Computed values

pristine RuAl(110), surface Ru atom (bonded to 6 Al and 4 Ru, and to 2 C and Co of the adsorbate; 0.2 Å above the adsorbate-free surface's top heavy atom; one of 2 alike) beside intact adsorbed CoCp2, coverage 1.00 × 10¹⁴ cm⁻²; RPBE ΔSCF on r2SCAN+rVV10 geometries (remark: its lab check passed, but had no case like this; partly dissociated, with a bond stretched by over 18%; may be in another magnetic state; its calibration, in a metal, may not carry over; at best metastable, as a reacted form is lower); binding energy of the Ru 3d5/2 photoemission line (zero at the Fermi level, calibrated using one measured line) 279.05 eV